Simulation summary

Formula, Symmetry, System, Functional, Remark, Result
AlZnAsSe, R3m, -, HSE06+D3, -, formation enthalpy -0.69 eV/atom
SrBiS2F, P4/nmm, -, "the study of doping limits (r2SCAN+rVV10, against HSE06's band edges)", -, "EC − EF at the n-type doping limit -0.54 eV; p-type dopability limit above the valence band edge 0.17 eV; max(n-type doping limit below CBM, p-type doping limit above VBM) 0.17 eV"
Ta₂AgTe₄, C2/m, -, DFT-r2SCAN, -, formation enthalpy -0.32 eV/atom
Y3Ga3Si, Imm2, -, DFT-r2SCAN, -, calculated density 5.42 g/cm³; formation energy with respect to competing phases 33 meV/atom; E_coh 4.44 eV/atom; N(EF) 0.44 per eV per atom
Cd₂HgY₃Cs₃Se₉, Cmcm, neutral Se vacancy, r2SCAN+rVV10, -, total magnetic moment change ΔM upon vacancy formation 0.00 μB
AlZnON, Pmc2₁, -, DD-RSH-CAM with spin-orbit coupling, -, theoretical DD-RSH-CAM minimum direct gap minus fundamental gap 0.47 eV
AgZn2O(BO3), P21/c, -, "a learned potential, on slabs that it relaxed and DFT didn't", -, "area-weighted surface energy of the Wulff shape (MLIP-relaxed slabs, no DFT relaxation) 0.725 J/m2; Wulff area fraction of the main facet family from slabs relaxed with a machine-learning potential but not with DFT 46 %; flatness of the Wulff construction from slabs optimized with a machine-learned interatomic potential and not with DFT 1.05; elongation of the equilibrium crystal shape from slabs relaxed with a machine-learned potential rather than DFT 1.01; ECS sphericity from MLFF-relaxed slabs without DFT relaxation 0.87"
HoLiS₂ (101̄7) surface, R3̄m, -, r2SCAN+rVV10, -, γ_surf 0.66 J/m2
Zr₆ON (0001) surface, R32, -, DFT-r2SCAN, -, γ_surf 1.84 J/m2
Ga₂Si₂O₇, P2₁/c, -, PBE0, -, atomic volume 11.0 Å³/atom
Ga₃IrTb, Pm3̄m, -, DFT-r2SCAN, 4f moments left out, total magnetic moment per atom 0.00 μ_B/atom
InAu₄Cu₃, I4/mmm, -, DFT-r2SCAN, -, formation enthalpy -0.08 eV/atom
RbPdCd3, Imma, (001) surface, r2SCAN+rVV10, -, γ_surf 0.63 J/m2
FeMn₂B₂, Cmmm, -, DFT-r2SCAN, -, atomic volume 9.1 Å³/atom
orthorhombic CoMnSi, Pnma, "neutral Co vacancy, at the Co-rich extreme", DFT-r2SCAN, -, formation energy 1.81 eV
InAuHo, P6̄2m, -, DFT-r2SCAN, 4f moments left out, total magnetic moment per atom 0.00 μ_B/atom
AlAgSiSe₄, I4̄, -, r2SCAN+rVV10, -, atomic volume 24.3 Å³/atom
Co₁₆Ti₇SrGe₈, Fm3̄m, -, DFT-r2SCAN, -, atomic volume 12.6 Å³/atom
W₂InNaO₈, P2/c, -, r2SCAN+rVV10, -, modulus of rigidity (G) 48 GPa; modulus of elasticity 125 GPa
Sc4TlAl, P-6m2, (10-12) surface, DFT-r2SCAN, -, γ_surf 1.34 J/m2
Al₇Ga₂₄BiN₃₂, P1, -, r2SCANh, -, total magnetic moment per atom 0.00 μ_B/atom
Mn₂Ag₃LiO₆ (131̄) surface, C2/m, -, DFT-r2SCAN, -, non-dissociative H₂O adsorption energy with the r2SCAN functional -0.82 eV
Al₁₁BiAg₁₂Se₁₂S₁₂, P1, -, r2SCANh, -, theoretical band gap 2.50 eV
Sn₂Pd₅Mn₃, R3̄m, -, DFT-r2SCAN, -, bulk elastic modulus 139 GPa